Simulation summary

We ran transition-state theory on rev-vdW-DF2//r²SCAN+rVV10 on the reaction O-H* + Hf(NMe2)4 → O-Hf(NMe2)3* + HNMe2 (Hf(NMe2)4 = tetrakis(dimethylamido)hafnium) at a full inhibitor layer of aniline (bound by aniline + OH* → C6H6N* + H2O; 4.6 per nm²), less one molecule per cell, on hydroxyl-covered (-111) face of monoclinic-phase HfO2 with 2.3 singly coordinated and 2.3 bridging OH species per nm² (cell footprint 1.31 nm², gas pressure set to 10 Pa) (remark: not checked against measurements; a higher saddle may lie on the way; from a constrained structure, not a true saddle; with estimated vibrations) and found that its log10 of net reaction events per site per second at 150 °C, disregarding competing reactions is -46.1, its log10 of net reaction events per site per second at 250 °C, disregarding competing reactions is -39.0 and its log10 of net reaction events per site per second at 350 °C, disregarding competing reactions is -34.1.